DFT results

a-HfO2, reaction Hf-O + H2 → Hf-H + H-O of one molecule with one Hf-O bond, at the saddle point, for one site chosen for a low-lying TS (bond length 1.92 Å, attacked Hf neighbors: 7 O, leaving O neighbors: 2 Hf, Hf–O–Hf angle: 113°) by r2SCAN+rVV10 (remark: a learned potential made the glass; other bonds change too; the attacked bond doesn't fully break; a higher saddle may lie on the way) => imaginary wavenumber with the rest of the glass held still 775 cm-1, distance from the attacked Hf to the leaving O 2.02 Å, distance from the attacked Hf to the molecule's attacking H 2.80 Å, distance from the molecule's attacking H to the transferred H 1.05 Å, distance from the leaving O to the transferred H 1.20 Å
amorphous ZrO2, reaction Zr-O + NH3 → Zr-NH2 + H-O of one molecule with one Zr-O bond, at one 2.03 Å bond picked for a low transition state, with the attacked Zr bonded to 7 O, and the leaving O to 3 Zr at angles of 106° and 110° to the bond, at the transition state by r2SCAN+rVV10 (remark: a learned potential made the glass; other bonds change too; the attacked bond doesn't fully break) => imaginary wavenumber with the rest of the glass held still 812 cm-1, distance from the attacked Zr to the leaving O 2.19 Å, distance from the attacked Zr to the molecule's N 2.57 Å, distance from the molecule's N to the transferred H 1.37 Å, distance from the leaving O to the transferred H 1.15 Å
a-Si2N2O, reaction Si-O + HCl → Si-Cl + H-O of one molecule with one Si-O bond, transition state for one representative 1.6 Å bond, attacked Si coordinated to 3 O and 1 N, leaving O coordinated to 2 Si at 145° to that bond by r2SCAN+rVV10 (remark: a learned potential made the glass; other bonds change too; the attacked bond doesn't fully break) => imaginary wavenumber with the rest of the glass held still 570 cm-1, distance from the attacked Si to the leaving O 1.73 Å, distance from the attacked Si to the molecule's Cl 3.21 Å, distance from the molecule's Cl to the transferred H 2.88 Å, distance from the leaving O to the transferred H 0.97 Å
a-Hf2Si2O5N2, reaction Hf-N + NH3 → Hf-NH2 + H-N of one molecule with one Hf-N bond, at one 2.06 Å bond picked for a low transition state, with the attacked Hf bonded to 3 O and 2 N, and the leaving N to 4 Hf at angles of 94°, 103° and 136° to the bond, at the transition state by r2SCAN+rVV10 (remark: a learned potential made the glass; other bonds change too; the attacked bond doesn't fully break) => imaginary wavenumber with the rest of the glass held still 1458 cm-1, distance from the attacked Hf to the leaving N 2.18 Å, distance from the attacked Hf to the molecule's N 2.33 Å, distance from the molecule's N to the transferred H 1.41 Å, distance from the leaving N to the transferred H 1.37 Å
a-SiO2, reaction Si-O + H2 → Si-H + H-O of one molecule with one Si-O bond, at the TS for cleavage of one typical Si–O bond (length 1.63 Å, Si–O–Si angle 128°, Si center bound to 4 O, departing O to 2 Si) by r2SCAN+rVV10 (remark: a learned potential made the glass) => imaginary wavenumber with the rest of the glass held still 951 cm-1, distance from the attacked Si to the leaving O 1.87 Å, distance from the attacked Si to the molecule's attacking H 1.68 Å, distance from the molecule's attacking H to the transferred H 1.14 Å, distance from the leaving O to the transferred H 1.12 Å
fluorosilicate glass (SiOF) with 7% F (modelled as Si36F8O68), reaction Si-F + H2O → Si-OH + HF of one molecule with one Si-F bond, at one 1.58 Å bond picked for a low transition state, with the attacked Si bonded to 1 F and 3 O, and the leaving F to 1 Si, at the transition state by r2SCAN+rVV10 (remark: the glass is a bond-switching model) => imaginary wavenumber with the rest of the glass held still 430 cm-1, distance from the attacked Si to the leaving F 2.07 Å, distance from the attacked Si to the molecule's O 1.74 Å, distance from the molecule's O to the transferred H 1.10 Å, distance from the leaving F to the transferred H 1.30 Å
hydrogenated amorphous silicon-carbon alloy (a-SiC:H) with 42 at.% H (model composition Si40C44H60), reaction Si-Si + H2O → Si-OH + H-Si of one molecule with one Si-Si bond, at one 2.31 Å bond picked as typical, with the attacked Si bonded to 1 H, 2 C and 1 Si, and the leaving Si to 2 C and 2 Si at angles of 103°, 113° and 114° to the bond, at the transition state by r2SCAN+rVV10 (remark: the glass is a bond-switching model; other bonds change too) => imaginary wavenumber with the rest of the glass held still 1162 cm-1, distance from the attacked Si to the leaving Si 2.61 Å, distance from the attacked Si to the molecule's O 1.93 Å, distance from the molecule's O to the transferred H 1.36 Å, distance from the leaving Si to the transferred H 1.78 Å
amorphous SiO2 with one OH group to six Si (modelled as Si36O75H6), reaction Si-OH + H2O → Si-OH + H2O of one molecule with one Si-OH bond, at one 1.62 Å bond picked for a low product, with the attacked Si bonded to 4 O, and the leaving O to 1 H and 1 Si at an angle of 116° to the bond, at the transition state by r2SCAN+rVV10 (remark: the glass is a bond-switching model; leaves out any barrier to the bond's final parting) => imaginary wavenumber with the rest of the glass held still 948 cm-1, distance from the attacked Si to the leaving O 1.84 Å, distance from the attacked Si to the molecule's O 1.77 Å, distance from the molecule's O to the transferred H 1.20 Å, distance from the leaving O to the transferred H 1.22 Å